Calculated properties

## Au3 La1 Si1 in I4mm, (112) surface plane, Au-terminated, with LaAu$_2$ beneath and, on the other side, Si-terminated, with LaAu$_2$ beneath
DFT (r2SCAN) results
surface energy averaged over both terminations: 0.94 J m-2
azimuthally averaged mean surface stress (tensile > 0): 1.3 N/m

## carbon in Fd$\bar{3}$m, pair made of a Ge substitutional and a P substitutional
DFT (r2SCAN) results
pair binding energy for Ge$_{C}^{×}$ + P$_{C}^{•}$ -> (Ge$_{C}$–P$_{C}$)$^{•}$ (energy cost of separating the pair): -1.95 eV
pair binding energy for Ge$_{C}^{×}$ + P$_{C}^{×}$ -> (Ge$_{C}$–P$_{C}$)$^{×}$ (energy cost of separating the pair): -1.69 eV

## NaBaP3O9 in P212121, N on O's site, site 4a at 0.08 0.4 0.78
hybrid DFT (HSE06) results
(0/−) defect level above the top of the valence band: 2.38 eV
(0/−) defect level below the bottom of the conduction band: 5.08 eV

## strontium orthosilicate in Fddd, (111) surface plane, Sr-terminated, with O beneath, from the bulk band edges
hybrid DFT (HSE06) results
E$_{vac}$ − E$_{CBM}$: -1.55 eV